DFT results

compound & system & theory & density of electronic states g(E) within roughly 0.2 eV on either side of the Fermi level [states/eV per atom] & E$_{strain}$ [meV atom⁻¹] & mean in-plane normal stress in the tension-positive convention [GPa] \\
\hline
CaBe2Ge2-type Ni$_{2}$ThP$_{2}$ & biaxially strained by +0.75% in the (100) plane & r2SCAN & 0.418 & 1.264 & 1.810 \\